CH$_3$CHCH$_2$ on Si-terminated RhSi(011) (MnP prototype, axes b < a < c); rev-vdW-DF2; change in zero-point energy upon adsorption 0.05 eV; Bader charge on the adsorbate (net) -1.15 e; ΔΦ upon adsorption (1 adsorbate per 1.58 nm²) -0.15 eV; highest harmonic wavenumber of the adsorbate 2985 1/cm
BI on the (110) surface of molybdenum; rev-vdW-DF2 (remark: some starts fell apart, so it may be short-lived); nearest surface Mo distance from adsorbate B 2.10 Å; nearest surface Mo distance from adsorbate I 2.92 Å; B-I bond length of the adsorbed species 2.23 Å
polar orthorhombic (Pca21) HfO$_2$ with Fe on 18.8% of the cation sites and compensating vacancies on 4.69% of the O sites, fully relaxed, single Hf$_{26}$Fe$_6$O$_{61}$ SQS; DFT (PBEsol) (remark: not checked against measurements); lattice parameter a 5.189 Å; b-axis lattice constant 5.002 Å; c-axis lattice constant 5.031 Å
aqueous cleavage of the Si-N bond of SiCl(OH)2-NHSiH3 (a cluster model of nitride with leftover Cl) by HF2⁻, 3 further explicit waters, etchant at 1 mol/L; ωB97M-V/SMD//B3LYP-D4 (remark: this method missed its lab check); Gibbs free energy of association of the separated reactants into the reactant complex at 25 °C 7.1 kJ mol⁻¹; G(product complex) − G(separated reactants) at 25 °C -55.4 kJ mol⁻¹
w-ZnO:Mg with Mg at 16.7% of cation sites, (0001) film, -1% biaxial strain, Zn$_{40}$Mg$_8$O$_{48}$ SQS cell, homogeneous polarization switching via the h-BN-like structure; DFT (PBEsol) (remark: the same calculation in r2SCAN+rVV10 missed its lab check; real films switch at far lower fields); ideal coercive field from the steepest point of the switching energy profile, forward 30.9 MV/cm; intrinsic coercive field from the maximum slope of the switching path, backward 30.8 MV/cm
amorphous SiO$_2$ with a surface OH density of 4.1 nm⁻², band of the Si-O stretch of O bonded to Hf and Si (mixed with the symmetric Hf-O stretch of O bonded to Hf and Si; motion of the slab's own bonds; the higher in wavenumber of 2 such; one mode per cell) at the reacting site before the step O-H* + (O)2HfCl2* → (O)3HfCl* + HCl (earlier: HfCl4 binds at O-H and loses Cl as HCl, then the grafted group loses Cl as HCl to another O-H), 1.5 nm² surface cell; rev-vdW-DF2 (remark: such values missed their lab check in r2SCAN+rVV10; one small patch, and a learned potential made the glass); harmonic vibrational wavenumber ν̃ 1087 1/cm
BN(C(CH$_3$)(NCH$_3$))(CH$_3$) adsorbate on the Cu(111) slab; rev-vdW-DF2; Bader charge on the adsorbate (net) -0.03 e; ΔΦ upon adsorption (1 adsorbate per 0.9 nm²) -1.77 eV; highest harmonic wavenumber of the adsorbate 3080 1/cm
bare p(2x2) Si(100) slab with buckled Si–Si dimers, band of the antisymmetric C-H stretch of CH3 bonded to N (the lower in wavenumber of 2 such; one mode per cell) at the reacting site after the step Hf(NEtMe)4 → Hf(NEtMe)3* + NEtMe*, 1.2 nm² surface cell; DFT (PBEsol) (remark: the product may have lower forms); harmonic vibrational wavenumber ν̃ 2926 1/cm
gaseous CCl, name: chloromethylidyne radical; PBE0-D3(BJ)//ωB97X-D3(BJ) (remark: this method's mean absolute error is over its lab check's limit); adiabatic electron affinity (EA_a) 1.27 eV
Ga$_2$O$_3$ in the amorphous state, O atom (bonded to 3 Ga; 1.99 Å from the defect) at interstitial H (charge +1; as a hydroxyl; nearest metals Ga at 2.5 Å, Ga at 2.7 Å, Ga at 2.8 Å, Ga at 2.8 Å and Ga at 2.8 Å); LAK on r2SCAN geometries (remark: such values missed their lab check; a learned potential made the glass); ¹⁷O quadrupolar coupling constant C_Q 3.95 MHz
bcc Mo(110) / Nb-terminated A15 Nb3Al(001) junction, lowest layer listed first, 12 and 3 surface cells matched, strain within 2.6%, close-packed rows parallel; LAK + Landauer transport (remark: the same calculation in r2SCAN missed its lab check on sharp joins of pure metals; an idealized interface); areal resistance 1.75 fΩ m²; average reflection probability R for electrons incident from the lower Mo side 69.1 %; ⟨R⟩ from the top Nb$_3$Al side 55.8 %; Landauer G/A 0.3566 ×10¹⁵ S/m²
[MoO$_3$(C$_6$H$_5$O)(OH)]²⁻(aq), trigonal bipyramidal, singlet, ligand bound by 1 phenolic O; ligand, in any protonation state: phenolate; B3LYP-D4/C-PCM with no outer waters; bond length from Mo to the ligand's phenolic O 2.114 Å; Mo–O(oxido) bond length 1.761 Å; Mo–O$_{OH}$ distance 2.021 Å
single Na atom on free-standing monolayer 1H-MoTe$_2$ with a single Mo vacancy, at the top of the penetration barrier; r2SCAN+rVV10 (remark: the spin state depends on the k-mesh); Hirshfeld moment on Na 0.01 Bohr magnetons; total spin moment M$_{tot}$ 1 Bohr magnetons
CH$_3$CH* + O* → CH$_2$CH* + OH* step on the (0001) surface of Ru; r2SCAN+rVV10//rev-vdW-DF2 (remark: not checked against measurements); reaction energy with each species adsorbed separately 0.41 eV
NiSi(010) (bare, space group Pnma, shortest axis b), HfCl4 adsorbed on a full inhibitor layer of (dimethylamino)trimethylsilane (bound by SiMe3(NMe2) → SiC5H14N* + ½ H2; 0.9 per nm²), A = 1.13 nm², P = 10 Pa; transition-state theory on r2SCAN+rVV10 (remark: not checked against measurements; the slab has a lower form; with estimated vibrations); log10(equilibrium coverage) of the molecularly adsorbed species at 250 °C, as a fraction of sites and with reactions neglected 0.0
bare W(110), reaction [C5H14NSi]* + Ta(NtBu)(NMe2)3 → NMe2* + [C5H14NSi]Ta(NtBu)(NMe2)2* (Ta(NtBu)(NMe2)3 = (tert-butylimido)tris(dimethylamido)tantalum) at a full inhibitor layer of (dimethylamino)trimethylsilane (bound by SiMe3(NMe2) → SiC5H14N* + ½ H2; 2.0 per nm²), 1.48 nm² cell, gas at 10 Pa; transition-state theory on r2SCAN+rVV10 (remark: not checked against measurements; from a constrained structure, not a true saddle; with estimated vibrations); log10 of the attempt frequency for reaction from the adsorbed state in s⁻¹ at 250 °C 9.1; log10 of the forward rate constant from the adsorbed state (s⁻¹) at 250 °C -15.7
substitutional N at the O site in an amorphous HfO$_2$ stack between TaN(001) electrodes with 4.8 extra O/nm², interface 1, a-HfO$_2$ side, 9.0 Å from the electrode's surface plane, site bonded to 3 Hf, 8.0×10¹³ /cm²; DFT (r2SCAN) (remark: one site in one model); charge state at the electrode Fermi level -1 e; electrons donated by the defect to the electrode (Bader) -0.43; net atomic charge of N from Bader analysis -1.70 e; shortest interatomic distance from the N atom to a bonded neighbor, Hf 2 Å
gallium zinc oxide (amorphous, 2 Ga per 1 Zn), H atom (neighbours Ga at 1.58 Å (which has 3 O), Zn at 1.92 Å (3 O); nearest O at 2.53 and 2.62 Å) at an O vacancy holding one H (charge 0; as H on metal; the missing O was bonded to 2 Ga and 1 Zn; nearest metals Ga at 1.9 Å, Ga at 2.0 Å, Zn at 2.1 Å, Ga at 2.6 Å and Zn at 3.1 Å); HSE06 on r2SCAN geometries (remark: a learned potential made the glass; this form is never the stable one in HSE06); s-projected atomic spin population (PAW sphere) 0.001 electrons
the gas-phase dissociative ionization e⁻ + AlMe2Ph → AlMePh + CH3⁺ + 2 e⁻; PBE0-D3(BJ)//ωB97X-D3(BJ) (remark: not checked against measurements); 0 K thermochemical threshold energy 13.42 eV
PSG with a cation fraction P/(P + Si) of 1/9 (model Si$_{32}$P$_4$O$_{74}$), reaction P-O + NH3 → P-NH2 + H-O of one molecule with one P-O bond, one bond selected for low E$_{TS}$, r = 1.58 Å, CN(attacked P) = 4 O, CN(leaving O) = 2 P, θ(P–O–P) = 132°; r2SCAN on r2SCAN+rVV10 geometries (remark: barely checked against measurements; the glass is a bond-switching model; other bonds change too; probably about 0.2 eV too low, to judge by coupled cluster on molecules; includes the molecule's move from another atom, where it may react more easily); transition-state energy above the molecule's lowest state beside the bond 2.05 eV
antipolar orthorhombic (Pbca) ZrO2 with Ce on 12.5% of the cation sites, with the dopants filling adjacent cation planes in turn, normal to the polar phase's c axis, variable-cell relaxation to zero stress, Zr$_{28}$Ce$_4$O$_{64}$ supercell; r2SCAN+rVV10 (remark: not checked against measurements); computed bandgap (counting any defect levels) 2.4 eV
H_i near the interfaces of HfO$_2$ with a SiO$_2$ interlayer on Si(001), in amorphous SiO$_2$, 0.2 Å from interface 1 (SiO$_2$ on the top Si(001) surface), bonded to 2 Si for q = +1 and 1 Si for q = -1; TASK (remark: one site in one model; its depth differs with its charge; the same calculation in HSE06 missed its lab check); effective correlation energy U_eff at charge state 0 -0.63 eV
silicon nitride wet-etch step in which aqueous HF with H$_3$PO$_4$ breaks the Si-N bond of the model cluster Si(NHSiH$_3$)$_3$-NH$_2$, associative reaction path, 1 M etchant as a preformed complex, 3 added explicit waters; ωB97M-V/SMD//B3LYP-D4 (remark: this method missed its lab check); E$_{elec}$(PC) rel. to isolated reactants -152.3 kJ mol⁻¹
V_O in a-InGaZnO$_4$ (cooling rate 3 K/ps), simulation cell of 168 atoms, sample ID 4, Fermi level at the conduction band bottom, energies vs. ½O$_2$; DD-PBE0 (remark: a learned potential made the glass; not checked against measurements); formation energy of the most favorable site in the +2 charge state 2.61 eV; formation energy of the most favorable site in the 0 charge state 2.82 eV
4H-SiC(0001), with one OH on each top Si atom, reaction O-H* + HfCl4 → O-HfCl3* + HCl (first ligand exchange), 0.98 nm² supercell; RPBE//r2SCAN+rVV10 (remark: not checked against measurements; on the hexagonally stacked one of this polytype's two terraces); energy of adsorption before reaction, with negative values for bound states 0.76 eV; reaction energy with both reactants and products at infinite separation 0.18 eV; reaction energy ΔE, separated reactants → adsorbed products (before desorption) 0.18 eV; desorption energy of the gaseous product 0.00 eV
NH$_2$* on Al/Ir-terminated IrAl(110), supercell area of 1.02 nm²; r2SCAN+rVV10//rev-vdW-DF2 (remark: not checked against measurements; the surface itself rearranges); mean energy of formation per adsorbate from NH$_3$(g) and H$_2$(g) at 11.7 per nm² -0.18 eV; mean energy of formation per adsorbate from NH$_3$(g) and H$_2$(g) at 13.7 per nm² -0.01 eV; mean energy of formation per adsorbate from NH$_3$(g) and H$_2$(g) at 15.6 per nm² 0.11 eV
the (40-41) twin boundary in WC-type WC; DFT (r2SCAN) (remark: not checked against measurements); perfect-crystal cleavage energy for the planes of the boundary 8.01 J/m²
amorphous phase of In-Ga-Zn-O with 4:1:1 cation stoichiometry, In atom (bonded to 6 O; 2.16 Å from the defect) at an O vacancy (charge +2; the missing O was bonded to 2 In and 1 Ga; nearest metals In at 2.1 Å, In at 2.2 Å, Ga at 2.2 Å, In at 3.2 Å and In at 3.9 Å); HSE06 on r2SCAN geometries (remark: such values missed their lab check, which had only other elements; a learned potential made the glass); C_Q(¹¹⁵In) 215 MHz
cubic zinc(II) selenide, Sb replacing Zn (SbZn); DD-RSH-CAM; ZPL energy for hole capture by the 0 charge state 2.17 eV; Franck–Condon shift for hole capture at charge 0 0.53 eV; avg. phonon energy (h⁺ capture at q = 0) 16 meV; lower bound on the Huang–Rhys factor S for hole capture in charge state 0 32.1; classical hole capture barrier from the configuration coordinate diagram (initial charge 0) 1.27 eV; emission peak energy for radiative hole capture in charge state 0 1.64 eV
unsupported 8-cation-layer (011) slab cleaved from ferroelectric o-HfO$_2$ (Pca21), polar axis: c, in-plane lattice: relaxed, areas: as cut, surfaces: bare, face labels: by as-cut polarization; one-shot HSE06 on r2SCAN+rVV10 orbitals and geometries (remark: not checked against measurements; the film left that phase as it relaxed, and what it became depends on the search); surface excess energy per unit area relative to the parent crystal, averaged over both sides 0.970 J/m²; excess energy over the monoclinic bulk crystal (space group P21/c) 353.0 meV per cation
Si2ON2 [Cmc21], S on O's site; DD-RSH-CAM; nearest-neighbour S–N distance, charge state +2 1.86 Å; off-center distance of the S dopant, charge state +2 1.29 Å; nearest-neighbour S–Si distance, charge state +1 2.17 Å; off-center distance of the S dopant, charge state +1 0.81 Å; nearest-neighbour S–Si distance, charge state 0 2.08 Å; off-center distance of the S dopant, charge state 0 0.77 Å
the gas-phase insertion TaF5 + SiF2 → Ta(SiF3)F4; ωB97X-D3(BJ); ΔS$_{rxn}$ at 298 K and 1 bar -150.6 J/(mol K); ΔZPE_rxn 7.9 kJ mol⁻¹